Calculated properties

Q: What does r²SCAN give for Mn2C in P63/mmc (on the lattice of Mn2N)?
A: The mean nearest-neighbour distance is 1.954 Å and the mean distance between the carbon site and the 6 closest atoms is 1.954 Å.

Task: estimate the GGA-PBEsol result for hcp Co in P63/mmc (-2.4% uniaxial strain along [1-100], other dimensions held).
Answer: mean nearest-neighbour distance 2.408 Å, shortest center-to-vertex distance in the Co coordination polyhedron 2.408 Å and longest Co–X distance (X = first-shell neighbor) 2.452 Å

Q: What does r²SCAN give for Bi$_3$Sb$_2$Se$_2$ in C2/m, #12 (constrained to the Bi$_3$Sb$_2$Te$_2$ lattice)?
A: The mean nearest-neighbour distance is 2.876 Å and the mean distance between the selenium site and the 5 closest atoms is 3.255 Å.

Q: What does GGA-PBEsol give for LaRu$_2$SiP in I4mm, #107 (constrained to the SrRu$_2$SiP lattice)?
A: The mean nearest-neighbour distance is 2.522 Å and the mean distance between the lanthanum site and the 22 closest atoms is 3.455 Å.